Calculated properties

[r2SCAN0] monoclinic Rb₃Ba₂W₂O₈(AsO₄) (P2₁/m, no. 11): electronic dielectric constant = 2.47, lowest Γ-point optical vibrational wavenumber = -53 1/cm, highest Γ-point phonon frequency including LO–TO splitting = 991 1/cm
[r2SCANh] monoclinic NdTiTaO₆ (Pc, no. 7): electronic dielectric constant = 4.47, lowest Γ-point optical vibrational wavenumber = 101 1/cm, highest Γ-point phonon frequency including LO–TO splitting = 875 1/cm
[HSE06+D3] hexagonal titanium(IV) sulfide (TiS₂) (P6₃/mmc, no. 194): electronic dielectric constant = 9.39, lowest Γ-point optical vibrational wavenumber = 36 1/cm, highest Γ-point phonon frequency including LO–TO splitting = 442 1/cm [experimental value: TiS2 (P-3m1): electronic permittivity 13.7 (in the basal plane, infrared reflectivity)]
[HSE06] rhombohedral HfSnO₃ (R3m, no. 160): electronic dielectric constant = 4.92, lowest Γ-point optical vibrational wavenumber = 135 1/cm, highest Γ-point phonon frequency including LO–TO splitting = 668 1/cm
[r2SCAN] CuMg2AlS4 (Pmn21): electronic dielectric constant = 4.71, lowest Γ-point optical vibrational wavenumber = 65 1/cm, highest Γ-point phonon frequency including LO–TO splitting = 480 1/cm
[r2SCAN] thoreaulite (SnTa₂O₆): electronic dielectric constant = 5.58, lowest Γ-point optical vibrational wavenumber = 56 1/cm, highest Γ-point phonon frequency including LO–TO splitting = 922 1/cm
[HSE06] tetragonal calcium molybdate (CaMoO₄) (I4₁/amd, no. 141): electronic dielectric constant = 3.06, lowest Γ-point optical vibrational wavenumber = 83 1/cm, highest Γ-point phonon frequency including LO–TO splitting = 973 1/cm
[r2SCAN] SrBeSiO(BO3)2 (R3): electronic dielectric constant = 2.45, lowest Γ-point optical vibrational wavenumber = -47 1/cm, highest Γ-point phonon frequency including LO–TO splitting = 1453 1/cm
[r2SCANh] SrNb2O6 (P21/c): electronic dielectric constant = 4.46, lowest Γ-point optical vibrational wavenumber = 83 1/cm, highest Γ-point phonon frequency including LO–TO splitting = 908 1/cm
[r2SCAN] monoclinic CsGe₂I₅ (C2/m, no. 12): electronic dielectric constant = 7.78
[r2SCANh] triclinic TiWO₅ (P1̄, no. 2): electronic dielectric constant = 5.61, lowest Γ-point optical vibrational wavenumber = 88 1/cm, highest Γ-point phonon frequency including LO–TO splitting = 1018 1/cm
[r2SCAN] rhombohedral sodium iodate (NaIO₃) (R3c, no. 161): electronic dielectric constant = 3.36, lowest Γ-point optical vibrational wavenumber = 93 1/cm, highest Γ-point phonon frequency including LO–TO splitting = 817 1/cm, mean infrared-active phonon frequency = 175 1/cm
[r2SCANh] Zn4Ta2O9 (P-3c1): electronic dielectric constant = 4.25, lowest Γ-point optical vibrational wavenumber = 57 1/cm, highest Γ-point phonon frequency including LO–TO splitting = 831 1/cm
[r2SCAN] Y2Bi2O7 (P21): electronic dielectric constant = 5.10, lowest Γ-point optical vibrational wavenumber = 46 1/cm, highest Γ-point phonon frequency including LO–TO splitting = 686 1/cm, mean infrared-active phonon frequency = 113 1/cm
[r2SCANh] trigonal La₁₄Ti₁₂O₄₅ (P3̄, no. 147): electronic dielectric constant = 5.23, lowest Γ-point optical vibrational wavenumber = -79 1/cm, highest Γ-point phonon frequency including LO–TO splitting = 827 1/cm
[HSE06, on the structure from r2SCAN] Ca2Ru2O7 (P21): electronic dielectric constant = 6.84